Computed values

The reaction O-H* + Hf(MeCp)2Me(OMe) → O-Hf(MeCp)2(OMe)* + CH4 (Hf(MeCp)2Me(OMe) = methoxo(methyl)bis(methylcyclopentadienyl)hafnium) at a full inhibitor layer of (dimethylamino)trimethylsilane (bound by SiMe3(NMe2) + H* → SiC3H9* + C2H7N; 2.5 per nm²) on amorphous HfO₂ surface bearing 6.7 OH groups per nm² (1.19 nm² surface unit cell) was studied in r2SCAN+rVV10 (remark: a spectator ligand has slipped on or left its metal; one patch of a glass that a learned potential made), where its QTAIM charge of the reacting O atom at the transition state equals -1.29 e, its QTAIM charge of the reacting H atom at the transition state equals 0.48 e, its QTAIM charge of the reacting Hf atom at the transition state equals 2.41 e and its QTAIM charge of the reacting C atom at the transition state equals -0.46 e.